First-principles data

| Formula | Symmetry | System | Theory | Remark | Result |
|---|---|---|---|---|---|
| VSi2 | P6222, hexagonal | unsupported Ø 0.97 nm nanowire with [2-1-10] axial orientation, made, periodic V9Si18 cell of 27 atoms, current parallel to the wire at 300 K, weighted by atomic-sphere projections | DFT (r2SCAN) | partly reconstructed from the ideal cut; magnetic here, unlike the bulk, perhaps spuriously | relative contribution of under-coordinated atoms to the ballistic conductance 73.0 % |
| CF2 adsorbed on bare amorphous HfO2 | - | coverage 0.84 per nm², reacted: split into CF (on Hf and O) and F (on Hf), 1 C-F bond opened | RPBE-D3//r²SCAN+rVV10 | not checked against measurements; one small patch, and a learned potential made the glass; other products may be lower | reaction energy for chemisorption from the gas, with reaction at the surface (negative = exothermic) -3.33 eV |